Simulation summary

crystal & system & functional & remark & (2+/0) thermodynamic transition level below the conduction band edge [eV] & (2+/0) thermodynamic transition level above the valence band edge [eV] \\
\hline
STHs (O-O peroxide defect, q = +2) in a-In-Zn-O (In/Zn = 1/3) & on atoms within a few Å of an O site at the VBM, initial O–Zn bond lengths 1.90, 1.92, 2.01 and 2.06 Å & HISS & a learned potential made the glass; not checked against measurements, and a related check on crystals missed; one site in one model & 1.95 & 1.07 \\